Calculated properties

AgYSeS (P2_1); HSE06 + SOC; undoped Seebeck coefficient at 900 K in the density-of-states scattering model -129 μV K⁻¹
NbCa2N3 (C2/c); r2SCAN + SOC; undoped Seebeck coefficient at 900 K in the density-of-states scattering model 71 μV K⁻¹
InHg2AgTe4 (I-42m); HSE06 + SOC; undoped Seebeck coefficient at 300 K in the density-of-states scattering model -368 μV K⁻¹; undoped Seebeck coefficient at 600 K in the density-of-states scattering model -173 μV K⁻¹; undoped Seebeck coefficient at 900 K in the density-of-states scattering model -118 μV K⁻¹
Pt3PdSe8 (R-3m); HSE06 + SOC; undoped Seebeck coefficient at 300 K in the density-of-states scattering model -154 μV K⁻¹; undoped Seebeck coefficient at 600 K in the density-of-states scattering model -107 μV K⁻¹; undoped Seebeck coefficient at 900 K in the density-of-states scattering model -83 μV K⁻¹
TiS2 (titanium(IV) sulfide) (P6_3mc); HSE06 + SOC; undoped Seebeck coefficient at 600 K in the density-of-states scattering model 538 μV K⁻¹; undoped Seebeck coefficient at 900 K in the density-of-states scattering model 360 μV K⁻¹
GeSe (germanium monoselenide) (R-3m); HSE06 + SOC; undoped Seebeck coefficient at 300 K in the density-of-states scattering model 35 μV K⁻¹; undoped Seebeck coefficient at 600 K in the density-of-states scattering model 81 μV K⁻¹; undoped Seebeck coefficient at 900 K in the density-of-states scattering model 82 μV K⁻¹
TbBi (terbium bismuthide) (Fm-3m); HSE06; undoped Seebeck coefficient at 300 K in the density-of-states scattering model -1 μV K⁻¹; undoped Seebeck coefficient at 600 K in the density-of-states scattering model -1 μV K⁻¹; undoped Seebeck coefficient at 900 K in the density-of-states scattering model -1 μV K⁻¹
ZrPbTl2Se4 (C2/c); HSE06 + SOC; undoped Seebeck coefficient at 600 K in the density-of-states scattering model 160 μV K⁻¹; undoped Seebeck coefficient at 900 K in the density-of-states scattering model 151 μV K⁻¹
Cd5ZnO6 (C2/m); HSE06 + SOC; undoped Seebeck coefficient at 600 K in the density-of-states scattering model -789 μV K⁻¹; undoped Seebeck coefficient at 900 K in the density-of-states scattering model -501 μV K⁻¹
orthorhombic antimony triselenide (Pnma); r2SCAN + SOC (remark: The undoped crystal's own electrons and holes change the coefficient by 10 μV/K or more up to 10¹⁸ per cm³ at 900 K, and the second set's often at heavier doping and lower temperature too. Those values hang on the gap, and on giving electrons and holes the same relaxation time. r2SCAN usually makes a gap too narrow. HSE06 gives these bands a gap of 1.31 eV); undoped Seebeck coefficient at 600 K in the density-of-states scattering model -665 μV K⁻¹; undoped Seebeck coefficient at 900 K in the density-of-states scattering model -459 μV K⁻¹
TiBa2Se2S2 (I4/mmm); r2SCAN + SOC (remark: The undoped crystal's own electrons and holes change the coefficient by 10 μV/K or more up to 10²⁰ per cm³ at 300 K, up to 10²⁰ at 600 K and up to 10²¹ at 900 K, and the second set's often at heavier doping and lower temperature too. Those values, of which some even have their sign reversed, hang on the gap, and on giving electrons and holes the same relaxation time. r2SCAN can close a real gap. HSE06 gives these bands a gap of 0.36 eV); undoped Seebeck coefficient at 300 K in the density-of-states scattering model -100 μV K⁻¹; undoped Seebeck coefficient at 600 K in the density-of-states scattering model -104 μV K⁻¹; undoped Seebeck coefficient at 900 K in the density-of-states scattering model -98 μV K⁻¹
Sr2PdF6 (Cmce); r2SCAN + SOC (remark: The holes are so heavy that they may hop rather than move in bands, which the calculation assumes); undoped Seebeck coefficient at 900 K in the density-of-states scattering model -430 μV K⁻¹
Cd2HgTe3 (Cmc2_1); HSE06 + SOC; undoped Seebeck coefficient at 600 K in the density-of-states scattering model -637 μV K⁻¹; undoped Seebeck coefficient at 900 K in the density-of-states scattering model -421 μV K⁻¹
ordered Hg0.5Zn0.5Te (Cm); HSE06 + SOC; undoped Seebeck coefficient at 600 K in the density-of-states scattering model -613 μV K⁻¹; undoped Seebeck coefficient at 900 K in the density-of-states scattering model -406 μV K⁻¹
CaP7 (P21/c); HSE06 + SOC; undoped Seebeck coefficient at 900 K in the density-of-states scattering model -519 μV K⁻¹
ScSeS (C2/m); r2SCAN + SOC (remark: The undoped crystal's own electrons and holes change the coefficient by 10 μV/K or more up to 10¹⁹ per cm³ at 600 K and up to 10²⁰ at 900 K, and the second set's often at heavier doping and lower temperature too. Those values hang on the gap, and on giving electrons and holes the same relaxation time. r2SCAN usually makes a gap too narrow. HSE06 gives these bands a gap of 0.89 eV); undoped Seebeck coefficient at 300 K in the density-of-states scattering model 99 μV K⁻¹; undoped Seebeck coefficient at 600 K in the density-of-states scattering model -95 μV K⁻¹; undoped Seebeck coefficient at 900 K in the density-of-states scattering model -121 μV K⁻¹